Simulation summary

## Cs2AgF4 (Cmce)
revPBE results
spin magnetic moment of Ag: 0.51 μ_B